PBEsol predicts that cubic Tl3SO4F [P-43m] has a m_e* of 0.30 mₑ.
HSE06 gives trigonal ordered BeCd0.5Zn0.5Se2 [P3m1] (remark: doubtful: it includes the strain energy of another functional's geometry) a ΔH_f of -0.78 eV/atom.
PBEsol predicts that tetragonal ZrAu3 [I4/mmm] (remark: without LO-TO splitting) has a highest phonon wavenumber at q = 0 (without LO–TO splitting) of 170 1/cm.
HSE06 predicts that monoclinic RbTlPdF3Br [Pm] has a mean interatomic distance between rubidium and its 6 nearest neighbouring atoms of 2.931 angstrom and a mean interatomic distance between thallium and its 6 nearest neighbouring atoms of 2.979 angstrom.
PBEsol predicts that CrSnO4 [P213] (on the lattice of WSnO4) has a lowest Γ-point phonon frequency excluding acoustic modes (imaginary reported as negative) of 37.14 1/cm.
PET-OMAD-S (machine-learned potential) gives cubic Ba2GaSbO6 [Fm-3m] a V/N of 13.1 Å³/atom.
r²SCAN predicts that tetragonal BaCu2O2 [I4_1/amd] has a ΔH_f of -1.52 eV/atom.
PBEsol gives Y2ZnIn [P4/mmm] (-2.4% uniaxial strain along [001]) a theoretical energy band gap of 0.00 eV.
HSE06 predicts that tetragonal Hf2NbGa [P4/mmm] has an electronic DOS in a window of about ±0.2 eV centered on the Fermi energy of 0.772 states/eV per atom and an average electron speed at the Fermi level of 4.373 10⁵ m/s.
r²SCAN predicts that LiNbO3-type magnesium titanium trioxide [R3c] (-0.5% uniaxial strain along [0001]) has a strain averaged over the two transverse directions of 0.110 %.
PBEsol predicts that tetragonal PbHg2Zn2Se5 [I-4m2] has a reciprocal of the direction-averaged inverse hole effective mass of 0.781 mₑ.
r²SCAN+SOC gives orthorhombic TaW2MoAs4 [Amm2] a ΔH_f of -0.16 eV/atom.